DFT results

monoclinic Ba4FeGaSe2 in No. 6 by DFT (r2SCAN) -> net moment 0.30 μB per atom
tetragonal MnSc2Si2Ti in No. 115, (001) slab, 21.1 Å slab by DFT (r2SCAN) (remark: doubtful) -> net moment 0.23 μB per atom
orthorhombic CrO4Pd in No. 65, (100) slab, 9.4 Å slab by DFT (r2SCAN) -> net moment 0.22 μB per atom
tetragonal Co3Cu in No. 123, (110) slab, 5.2 Å slab by hybrid DFT (HSE06) (remark: doubtful: the cells may be in different spin or electronic states, so their differences needn't come from the stated change) -> net moment 1.49 μB per atom
Co2TlSe2 in I4/mmm by PBEsol+SOC -> net moment 0.31 μB per atom
CuTaVO6 in P1 by hybrid DFT (HSE06) (remark: not the ground state) -> net moment 0.11 μB per atom
trigonal Co4IrNi3 in No. 156, (11-20) slab, 3.8 Å slab by HSE12s (remark: doubtful: the cells may be in different spin or electronic states, so their differences needn't come from the stated change) -> net moment 1.48 μB per atom
Zr3VSe8 in R-3m, sheet, 1 layer by HSE06+D3(BJ) (remark: doubtful: the cells may be in different spin or electronic states, so their differences needn't come from the stated change) -> net moment 0.08 μB per atom
tetragonal Co8Rh in No. 139 by DFT (r2SCAN) -> net moment 1.73 μB per atom
MnCo5Ga4 in P4/mmm, (110) surface, 8.0 Å film by DFT (PBEsol) -> net moment 0.38 μB per atom
CoNi2, (001) film, about 10 Å thick, with Ru for the outermost Ni by hybrid DFT (HSE06) -> net moment 1.39 μB per atom
Mn2CrCo6Ge3 in C2/m by N12 -> net moment 1.17 μB per atom